According to DD-PBE0 on HSE06 geometries, the Be_Al–Mg_Al complex in 2H-AlN (charge 0, spin 1, about C1 symmetry, nucleus: Al with 4 N at 1.87 to 1.90 Å, 1.88 Å from the atom with the most spin) (remark: the isotropic part lacks core polarization) has an isotropic hyperfine parameter a for ²⁷Al of -13.9 MHz and a ²⁷Al anisotropic hyperfine constant b (A∥ = a + 2b) of 0.55 MHz.

According to DFT-HSE06, a Re_Al center in α-Al2O3 in R-3c (charge +1, spin 3/2, about C3 symmetry, nucleus: Al with 6 O at 1.84 to 1.99 Å, 3.56 Å from the atom with the most spin, mean of 3 alike) (remark: the isotropic part lacks core polarization) has an isotropic hyperfine parameter a for ²⁷Al of 4.48 MHz and a ²⁷Al anisotropic hyperfine constant b (A∥ = a + 2b) of 0.74 MHz.